Simulation summary

At the PBEsol level, an In atom occupying a Si lattice site (next to 1 Co and 3 Ni) in Co₂NiSi₆ (P-3m1) (substituted fraction x = 1/24) shows a substitution energy E_sub of 1.63 eV.

According to PBEsol+D3, Si substituting for B in GaAl2BP4 (Pmm2) (1 in 4) (remark: doubtful: it includes the strain energy of another functional's geometry) has a substitution energy E_sub of -0.67 eV.

According to PET-OMAD-S (machine-learned potential), a Nb atom occupying a Mo lattice site in WMoO₆ (P4cc) (substituted fraction x = 1/4) has a substitution energy E_sub of -0.93 eV.

According to PET-OMAD-S+D3(BJ) (machine-learned potential), an Al atom occupying a Mg lattice site in MgCd₂ZnSe₄ (I-4) (substituted fraction x = 1/4) has a substitution energy E_sub of 1.03 eV.

At the PBEsol level, a Ni atom occupying a Si lattice site (site 4 of 4) in ZrTiSi₄ (Amm2) (substituted fraction x = 1/20) shows a substitution energy E_sub of -0.09 eV.

According to revTPSS, Pb substituting for In (site 1 of 2) in InGaP2 (R3m) (1 in 8) (remark: doubtful: it includes the strain energy of another functional's geometry) has a substitution energy E_sub of 1.65 eV.

According to r²SCAN, Y substituting for Zr (site 2 of 2) in HfZr3O8 (Amm2) (1 in 6) has a substitution energy E_sub of 2.37 eV.

At the WC level, Ga substituting for Mg (next to 1 Se and 3 Te) in CdMg3SeTe3 (Pmm2) (1 in 12) (remark: doubtful: it includes the strain energy of another functional's geometry) shows a substitution energy E_sub of 2.02 eV.

According to optB88-vdW, a N atom occupying an O lattice site (next to 2 Ti) in Ba₃ZrTi₂O₉ (Cmm2) (substituted fraction x = 1/18) (remark: doubtful: it includes the strain energy of another functional's geometry) has a substitution energy E_sub of 4.87 eV.

According to LDA, a Si atom occupying a Ga lattice site (site 2 of 2) in Ga₂AlN₃ (R3) (substituted fraction x = 1/16) (remark: doubtful: it includes the strain energy of another functional's geometry) has a substitution energy E_sub of 0.71 eV.

According to MACE-MPA-0 (machine-learned potential), a P atom occupying a S lattice site in WSSe (P-3m1) (substituted fraction x = 1/8) (remark: doubtful: it includes the strain energy of another functional's geometry) has a substitution energy E_sub of 1.49 eV.

At the LDA level, a P atom occupying a C lattice site (next to 3 Ti and 3 Zr) in ZrTi₂C₃ (P-3m1) (substituted fraction x = 1/12) (remark: doubtful: it includes the strain energy of another functional's geometry) shows a substitution energy E_sub of 0.55 eV.

At the PBE level, La substituting for Ta in TaIrO4 (Pmn21) (1 in 4) (remark: doubtful: it includes the strain energy of another functional's geometry) shows a substitution energy E_sub of -2.03 eV.

According to PBEsol, an Ag atom occupying a Ni lattice site in CoNiSn₄ (P4/mmm) (substituted fraction x = 1/4) has a substitution energy E_sub of 1.11 eV.

According to RPBE+D3, a Mg atom occupying a Ga lattice site (site 1 of 2) in InGa₂Al₂As₅ (Cm) (substituted fraction x = 1/6) (remark: doubtful: it includes the strain energy of another functional's geometry) has a substitution energy E_sub of 0.14 eV.

At the BLYP level, an Al atom occupying a Pb lattice site in Pb₂SeTe (R-3m) (substituted fraction x = 1/14) (remark: doubtful: it includes the strain energy of another functional's geometry) shows a substitution energy E_sub of 0.69 eV.